Calculated properties

At the r2SCAN level, La11Ni4Ge6 [C2/m] shows a ⟨ε2^inter⟩ (800–2500 nm) of 28.
According to r2SCAN, InRu6Ti5 [Immm, No. 71] has a ⟨ε2^inter⟩ (800–2500 nm) of 19.